First-principles data

compound	symmetry	system	theory	result
orthorhombic Nb₃GaC	Cmcm, #63	-	r2SCAN meta-GGA	formation energy from the elements -0.58 eV per atom
orthorhombic Ti₃Be₂Si₃	Cmcm, #63	(130) surface	r2SCAN meta-GGA	specific surface energy 1.92 J m⁻²